{"formula": "HfO2: monoclinic HfO2 with 3 C and 1 Ti added, and 1 Hf and 1 O removed, in charge state +2, structure 63a1a3", "xc": "PBEsol", "net change in energy since the start [eV]": -1.73}